We ran r2SCAN+rVV10, for the best-conducting or the mean polarisation on orthorhombic Na₄SnSb₃ in #38 and found that its energy of the lowest plasmon for the best-conducting or the mean polarisation is 1.38 eV. When NaSc4Se5 in I4/m is calculated with r2SCAN+rVV10, for the best-conducting or the mean polarisation, the energy of the lowest plasmon for the best-conducting or the mean polarisation is 1.98 eV. When trigonal YZrNbN₃ in #156 is calculated with r2SCAN+rVV10, for the best-conducting or the mean polarisation, the energy of the lowest plasmon for the best-conducting or the mean polarisation is 3.11 eV. We ran PBEsol, for the best-conducting or the mean polarisation on tetragonal Li₃Sn₂ in #139 (wavelength: 800, thickness: 10) and found that its energy of the lowest plasmon for the best-conducting or the mean polarisation is 12.36 eV. When ThGe2 in Cmcm is calculated with r2SCAN, for the best-conducting or the mean polarisation (remark: above a zero of ε1 at 2.50 eV that is too damped to count), the energy of the lowest plasmon for the best-conducting or the mean polarisation is 15.36 eV. When orthorhombic ScPtSi in #62 is calculated with r2SCAN, for the best-conducting or the mean polarisation, the energy of the lowest plasmon for the best-conducting or the mean polarisation is 17.83 eV. When cubic SrVO₃ in #221 is calculated with r2SCAN, for the best-conducting or the mean polarisation, the energy of the lowest plasmon for the best-conducting or the mean polarisation is 1.36 eV. When orthorhombic LuMg₂Ni in #63 is calculated with r2SCAN, for the best-conducting or the mean polarisation, the energy of the lowest plasmon for the best-conducting or the mean polarisation is 12.48 eV. We ran r2SCAN, for the best-conducting or the mean polarisation on Chevrel phase LiMo₆S₈ (remark: above a zero of ε1 at 0.89 eV that is too damped to count) and found that its energy of the lowest plasmon for the best-conducting or the mean polarisation is 22.26 eV. When hexagonal Ba₂GaSiC₆ in #187 (wavelength: 800, thickness: 10) is calculated with PBEsol, for the best-conducting or the mean polarisation, the energy of the lowest plasmon for the best-conducting or the mean polarisation is 7.94 eV. We ran r2SCAN, for the best-conducting or the mean polarisation on NiGaGe in F-43m and found that its energy of the lowest plasmon for the best-conducting or the mean polarisation is 16.89 eV. When cubic CaPd₂Sn in #225 (wavelength: 633, thickness: 10) is calculated with PBE, for the best-conducting or the mean polarisation, the energy of the lowest plasmon for the best-conducting or the mean polarisation is 11.64 eV. We ran r2SCAN+rVV10, for the best-conducting or the mean polarisation on Li2Mg2Pt in R-3m and found that its energy of the lowest plasmon for the best-conducting or the mean polarisation is 8.89 eV. When hexagonal SrCu in #194 is calculated with r2SCAN, for the best-conducting or the mean polarisation, the energy of the lowest plasmon for the best-conducting or the mean polarisation is 5.69 eV. When tetragonal PbSc₂Zr₂O₆ in #139 is calculated with r2SCAN, for the best-conducting or the mean polarisation, the energy of the lowest plasmon for the best-conducting or the mean polarisation is 13.65 eV. When tetragonal LiPt₂B₂ in #139 (wavelength: 633, thickness: 10) is calculated with PBEsol, for the best-conducting or the mean polarisation, the energy of the lowest plasmon for the best-conducting or the mean polarisation is 22.29 eV. When cubic Ti₃As in #223 (wavelength: 800, thickness: 10) is calculated with PBEsol, for the best-conducting or the mean polarisation, the energy of the lowest plasmon for the best-conducting or the mean polarisation is 19.42 eV. We ran r2SCAN, for the best-conducting or the mean polarisation on trigonal TiPd₃In₂ in #164 (remark: above a zero of ε1 at 0.47 eV that is too damped to count) and found that its energy of the lowest plasmon for the best-conducting or the mean polarisation is 12.13 eV. We ran PBE, for the best-conducting or the mean polarisation on trigonal Pt₂GaAl₂ in #164 (wavelength: 633, thickness: 10) and found that its energy of the lowest plasmon for the best-conducting or the mean polarisation is 17.43 eV. We ran r2SCAN, for the best-conducting or the mean polarisation on hexagonal Zr₆RuSb₂ in #189 (wavelength: 633, thickness: 10) (remark: above a zero of ε1 at 2.89 eV that is too damped to count) and found that its energy of the lowest plasmon for the best-conducting or the mean polarisation is 17.64 eV. We ran r2SCAN+rVV10, for the best-conducting or the mean polarisation on tetragonal BaSbF in #129 (remark: above a zero of ε1 at 3.57 eV that is too damped to count) and found that its energy of the lowest plasmon for the best-conducting or the mean polarisation is 8.56 eV. We ran r2SCAN, for the best-conducting or the mean polarisation on PbTaS2 in P-6m2 (wavelength: 633, thickness: 10) and found that its energy of the lowest plasmon for the best-conducting or the mean polarisation is 19.20 eV. We ran r2SCAN+rVV10, for the best-conducting or the mean polarisation on Pd2Cu2Cd3Sn in R-3m and found that its energy of the lowest plasmon for the best-conducting or the mean polarisation is 10.99 eV. We ran PBEsol, for the best-conducting or the mean polarisation on monoclinic K₃AuC₁₄ in #3 (wavelength: 633, thickness: 10) and found that its energy of the lowest plasmon for the best-conducting or the mean polarisation is 1.82 eV. When hexagonal Mg₄AlB in #191 (wavelength: 250, thickness: 10) is calculated with PBE, for the best-conducting or the mean polarisation, the energy of the lowest plasmon for the best-conducting or the mean polarisation is 12.07 eV. We ran r2SCAN, for the best-conducting or the mean polarisation on cubic PtSbS in #198 (wavelength: 950, thickness: 200) and found that its energy of the lowest plasmon for the best-conducting or the mean polarisation is 19.47 eV. We ran PBEsol, for the best-conducting or the mean polarisation on tetragonal LiSr₂Mg₇P₂ in #129 (wavelength: 532, thickness: 10) and found that its energy of the lowest plasmon for the best-conducting or the mean polarisation is 12.19 eV. When cubic NbPtSn in #216 is calculated with r2SCAN, for the best-conducting or the mean polarisation, the energy of the lowest plasmon for the best-conducting or the mean polarisation is 14.67 eV. When cubic LiZn₂Ga in #225 is calculated with r2SCAN, for the best-conducting or the mean polarisation (remark: above a zero of ε1 at 1.46 eV that is too damped to count), the energy of the lowest plasmon for the best-conducting or the mean polarisation is 13.02 eV. When orthorhombic Y₃Sn₅Bi₂ in #65 is calculated with r2SCAN+rVV10, for the best-conducting or the mean polarisation, the energy of the lowest plasmon for the best-conducting or the mean polarisation is 14.14 eV. When Pt2Al3Si in Pn-3m is calculated with r2SCAN+rVV10, for the best-conducting or the mean polarisation, the energy of the lowest plasmon for the best-conducting or the mean polarisation is 2.66 eV. We ran r2SCAN, for the best-conducting or the mean polarisation on tetragonal Ca₂MgTl₃ in #123 and found that its energy of the lowest plasmon for the best-conducting or the mean polarisation is 10.66 eV.